First-principles data

At the rev-vdW-DF2 level, subsurface interstitial N under the ferromagnetic Co(0001) surface (the most weakly bound atom of an adsorbed layer of 10.5 N atoms/nm² (5 per cell), with the others left on the surface, most stable site up to 2.15 Å deep) (remark: metastable, as a structure with another adatom moved lies lower) shows a N vib. freq. (fixed host, min. of 3 modes) of 453 cm-1, a N vib. freq. (fixed host, 2nd highest of 3 modes) of 567 cm-1 and a ν_max(N) (highest of 3 modes, fixed host) of 613 cm-1.